Simulation summary

Compound & System & Functional & Minimum Ti–N bond length [Å] & Ti-N bond length (max) [Å] & Adsorbate–surface Ti–Cu bond length [Å] & Height h above the top non-H atom of the adsorbate-free slab [Å] \\
\hline
pristine Cu(111) & Ti atom (bonded to 4 N, and to Cu of the surface) of intact adsorbed Ti(NMe2)4, areal coverage of 0.67 per square nanometer & r²SCAN+rVV10 & 1.91 & 2.02 & 3.09 & 2.9 \\